Computed values

[r2SCAN] Ti2TaAu2B4 (P2_1/m, #11), (001) surface plane: specific surface energy = 1.09 J m⁻²
[r2SCAN] LiBe2BO4 (Pc, #7), (010) surface plane: specific surface energy = 1.09 J m⁻²
[r2SCAN+rVV10] BiSnNb2S4 (P-3m1, #164), (0001) surface plane: specific surface energy = 0.24 J m⁻²
[PBEsol] Zr4NiGe (I422, #97), (101) surface plane, spin-restricted: specific surface energy = 1.90 J m⁻²